Calculations on gaseous VBr3 (name: vanadium tribromide) with G0W0@ωB97X-D3(BJ)//ωB97X-D3(BJ) (remark: not checked against measurements) yield a negative of the energy of occupied level 7 relative to vacuum, counted from the highest, degenerate levels grouped of 11.7 eV, a negative of the energy of occupied level 8 relative to vacuum, counted from the highest, degenerate levels grouped of 11.8 eV, a negative of the energy of occupied level 9 relative to vacuum, counted from the highest, degenerate levels grouped of 12.0 eV, a negative of the energy of occupied level 10 relative to vacuum, counted from the highest, degenerate levels grouped of 12.3 eV, a negative of the energy of occupied level 11 relative to vacuum, counted from the highest, degenerate levels grouped of 12.4 eV and a negative of the energy of occupied level 12 relative to vacuum, counted from the highest, degenerate levels grouped of 12.5 eV.

With G0W0@ωB97X-D3(BJ)//ωB97X-D3(BJ), we obtain for gaseous BF3(OMe2) (name: (dimethyl ether)trifluoroboron) a negative of the energy of occupied level 7 relative to vacuum, counted from the highest, degenerate levels grouped of 16.0 eV, a negative of the energy of occupied level 8 relative to vacuum, counted from the highest, degenerate levels grouped of 17.7 eV, a negative of the energy of occupied level 9 relative to vacuum, counted from the highest, degenerate levels grouped of 18.2 eV, a negative of the energy of occupied level 10 relative to vacuum, counted from the highest, degenerate levels grouped of 18.2 eV, a negative of the energy of occupied level 11 relative to vacuum, counted from the highest, degenerate levels grouped of 18.8 eV and a negative of the energy of occupied level 12 relative to vacuum, counted from the highest, degenerate levels grouped of 19.8 eV.

With G0W0@ωB97X-D3(BJ)//ωB97X-D3(BJ), we obtain for gaseous RuH2 (name: ruthenium dihydride) (remark: not checked against measurements) a negative of the energy of occupied level 7 relative to vacuum, counted from the highest, degenerate levels grouped of 11.4 eV and a negative of the energy of occupied level 8 relative to vacuum, counted from the highest, degenerate levels grouped of 11.5 eV.

With G0W0@ωB97X-D3(BJ)//ωB97X-D3(BJ), we obtain for gaseous VCp(OH) (name: (cyclopentadienyl)(hydroxo)vanadium) (remark: not checked against measurements) a negative of the energy of occupied level 7 relative to vacuum, counted from the highest, degenerate levels grouped of 13.3 eV, a negative of the energy of occupied level 8 relative to vacuum, counted from the highest, degenerate levels grouped of 13.9 eV, a negative of the energy of occupied level 9 relative to vacuum, counted from the highest, degenerate levels grouped of 16.1 eV, a negative of the energy of occupied level 10 relative to vacuum, counted from the highest, degenerate levels grouped of 17.7 eV, a negative of the energy of occupied level 11 relative to vacuum, counted from the highest, degenerate levels grouped of 18.1 eV and a negative of the energy of occupied level 12 relative to vacuum, counted from the highest, degenerate levels grouped of 22.6 eV.